First-principles data

| Compound | Symmetry | Case | Method | Remark | Highest-frequency Γ mode without LO–TO splitting [1/cm] |
|---|---|---|---|---|---|
| BaMgSi | Pnma | - | r²SCAN | without LO-TO splitting | 266 |
| Ti2Rh | I4/mmm | ε_biax = -3.6% in the (001) plane, all other strains zero | r²SCAN | without LO-TO splitting | 376 |
| Li2Ag2SeTe | P-6m2 | - | PBEsol | without LO-TO splitting | 301 |
| K2HfCl2I4 | C2/m | ε_[001] = +2.4%, uniaxial | r²SCAN | without LO-TO splitting | 296 |
| Pd3PtAg2S6 | P-3m1 | 8 GPa | r²SCAN | without LO-TO splitting | 366 |
| SnGe7C2 | I-4m2 | - | r²SCAN | without LO-TO splitting | 513 |
| Cs2CaCd2Se4 | C2/m | - | PBEsol | without LO-TO splitting | 213 |
| Ga2AlBSb4 | P3m1 | - | r²SCAN | without LO-TO splitting | 527 |